Q: What does ωB97X-D3(BJ) give for gaseous RuCpCl?
A: The dipole moment is 4.54 D.

Task: estimate the ωB97M-V without VV10//ωB97X-D3(BJ) result for gaseous GaF(NH2) (name: amidofluorogallium).
Answer: dipole moment 2.83 D